Simulation summary

Crystal  Symmetry  System  Theory  Remark  Result
amorphous InGaZnO4 of low density (4.75 g/cm³)  -  H atom (neighbours In at 1.84 Å (which has 4 O), Zn at 1.85 Å (4 O); nearest O at 2.60 and 2.61 Å) at an O vacancy holding one H (charge 0; as H on metal; the missing O was bonded to 2 In and 1 Zn; nearest metals In at 2.1 Å, Zn at 2.5 Å, In at 2.5 Å, Zn at 2.6 Å and Zn at 3.7 Å)  r2SCAN  not checked against measurements; a learned potential made the glass; this form is never the stable one in HSE06  ¹H isotropic hyperfine coupling constant 44.7 MHz; smallest-magnitude principal value of the ¹H hyperfine tensor 40.6 MHz; intermediate-magnitude principal value of the ¹H hyperfine tensor 41.2 MHz; largest-magnitude eigenvalue of the ¹H hyperfine matrix 52.4 MHz
H interstitial in an amorphous In-Zn mixed oxide (In:Zn = 1:5 by moles of metal)  -  mean over 15 sites with 3 Zn around the hydroxyl's O  HSE06  a learned potential made the glass; not checked against measurements  minimum activation energy for a single proton jump to another O, charge state +1 0.60 eV
acid dissociation [Pt(NO3)(H2O)3]⁺ ⇌ [Pt(NO3)(OH)(H2O)2] + H⁺ in water  -  ligand, in any protonation state: nitrate  r²SCAN-D4/SMD//B3LYP-D4 with no outer waters and a literature proton hydration energy  the same calculation in ωB97M-V/SMD missed its lab check; the method's mean absolute error on like measurements is 4.0 log units  pK_a at 25 °C -1.2
reaction of the F⁻ anion with Ti(OH)3–OTi(OH)3 (model compound for TiO2) that cleaves the Ti–O linkage in water  -  2 further explicit waters, etchant at 1 mol/L, a path on which the metal first binds the new group  B3LYP-D4/C-PCM  this method missed its lab check; the metal has fewer neighbors than in many solids, so may react far more easily than its film; the metal may hold too few waters; ωB97M-V's barriers on metals are below measured ones; forms with a further bridge, which can be much lower, were left out  rise in G at 25 °C evaluated between the same two points as the ωB97M-V barrier 44.1 kJ mol⁻¹
bulk CdTe (F-43m) in which 3.12% of the tellurium sites are occupied by nitrogen (impurity density 4.5×10²⁰ cm⁻³)  -  periodic array of neutral dopants, at the undoped r2SCAN+rVV10 lattice, no spin-orbit coupling  TASK on r²SCAN geometries  not checked against measurements  conduction band edge shift ΔE_c on doping (lowest split level) -0.253 eV; unfolded spectral weight of the lowest component of the split conduction band minimum 82 %; change in energy on doping of the second-lowest level arising from the conduction band edge splitting 0.710 eV; fraction of conduction-band-edge spectral weight in the second lowest of the split levels 12 %
SiHCl3* on (CH3)3CN-precovered Si-terminated t-MoSi2(112) (2.4 (CH3)3CN per nm²)  -  1.65 nm² cell  r²SCAN+rVV10//rev-vdW-DF2  the same calculation in rev-vdW-DF2 missed its lab check on clean surfaces; the clean surface's cell may differ in width  change in adsorption energy relative to the clean surface (positive = weaker binding) 0.04 eV
Si–O bond cleavage in SiF3-OSiH3 (a cluster model of SiO2) by OH⁻ in aqueous solution  -  2 further explicit waters, etchant at 1 mol/L, associative path  ωB97M-V/C-PCM//B3LYP-D4  this method missed its lab check; no saddle was found, so a constrained structure stands in for it  first transition-state free energy with respect to infinitely separated reactants (silicon–oxygen bond formation and hydrogen transfer, 25 °C) 33.0 kJ mol⁻¹
rutile SnO2  P4_2/mnm  Sc_Sn defect, net spin 2 μB at charge +1 and 1 μB at charge 0  HISS + one-dimensional multiphonon theory with HSE06 coupling  such values missed their lab check badly, and real capture can be far faster  σ_p (direct multiphonon, 300 K, q = 0) 6.4e-15 cm²
adsorbed SiH3(NiPr2) on a bare monoclinic HfO2 (001) surface  -  coverage 0.95 per nm², reacted: split into SiC6H16N (on Hf and O) and H (on Hf), 1 Si-H bond opened  rev-vdW-DF2//r²SCAN+rVV10  not checked against measurements; the surface is metastable, as it has a lower form; other products may be lower  reactive adsorption energy from the gas (negative if exothermic) -2.23 eV
In-Ga-Zn oxide (amorphous, 4:1:1 metal atomic ratio)  -  Ga atom (neighbours O at 1.83, 1.89 and 1.91 Å; H at 1.60 Å; nearest metal Zn at 2.84 Å; 1.6 Å from the defect) at interstitial H (charge -1; as H on metal; nearest metals Ga at 1.6 Å, Zn at 1.8 Å, In at 2.5 Å, Zn at 2.7 Å and Ga at 3.1 Å)  r2SCAN  such values missed their lab check; a learned potential made the glass; usually not the lowest form at this charge; includes a lasting rearrangement of the glass  ⁷¹Ga NMR quadrupolar coupling parameter C_Q 31.2 MHz; quadrupolar asymmetry 0.17
sublimation 1/2 In2(C12H26N2O2)2(Me)2(s) → InC13H29N2O2(g) (C12H26N2O2 has SMILES CN(C)CCN(CC(C)(C)[O-])CC(C)(C)[O-])  -  molecular crystal, space group P21/c, 2 formula units per primitive cell, hypothetical packing copied from the Al analogue  r²SCAN-D4//rev-vdW-DF2  the same calculation in rev-vdW-DF2 missed its lab check on differences between like compounds  vibrationless sublimation energy Δ_subE at 0 K 147.4 kJ mol⁻¹; molar enthalpy of sublimation at T = 298 K, taken as the electronic sublimation energy minus 2RT 142.5 kJ mol⁻¹
adsorbate-free Co(0001) surface  -  ordered monolayer of the phosphonic acid C7H9O3P (R-PO(OH)2 → RPO3H* + ½ H2, R = benzyl), 3.81 molecules per nm², 2 per cell  rev-vdW-DF2  not checked against measurements; uncertain by about 0.2 μB  Δμ_spin of the ferromagnetic slab (coated − uncoated) -0.1 μB per molecule
clean (111) surface of Pt  -  reaction F* + BF2* → BF3 (ligand's removal by a reducing agent's fragment; following BF3 → BF2* + F*; the grafted B is bonded to one Pt of the surface), 1.07 nm² cell  r²SCAN+rVV10  its electronic state is in doubt  ΔE_ZPE of the reaction, with the products at infinite separation 0.03 eV
gas-phase dissociative ionization e⁻ + Co(CO)(NO)(CNMe) → Co(CO)(NO) + CNMe⁺ + 2 e⁻  -  CNMe: methyl isocyanide  CCSD(T)//ωB97X-D3(BJ)  not checked against measurements; some of this molecule's thresholds have a large triples correction  E_th (thermochemical, 0 K) 13.12 eV
(101) surface of α-cristobalite SiO2 with 4.9 Q³ silanols/nm²  -  band of the O-H stretch of OH bonded to Mg and Si (one mode per cell) at the reacting site after the step Mg-O-H* + HfCl4 → Mg-O-HfCl3* + HCl (earlier: MgCp2 binds at O-H and loses Cp as CpH, then H2O replaces the grafted group's Cp with OH, releasing CpH), 1.6 nm² cell  rev-vdW-DF2  such values missed their lab check in r2SCAN+rVV10; the product may have lower forms  vibrational frequency in the harmonic approximation 3598 cm^-1
cubic AlSb  F-43m  copper interstitial at the Al-core 30-degree Shockley partial, Burgers vector 1/6⟨112⟩, line along ⟨110⟩, glide plane (111), core structure: glide set, with its core atoms paired along the line, one defect per 17.5 Å of line  dielectric-dependent r²SCAN hybrid on r²SCAN geometries  the same calculation in r2SCAN missed its lab check in Si; includes the potential of a charged line, which depends on the cell  E_b to the dislocation (q = +1, E_b > 0 attractive) 0.49 eV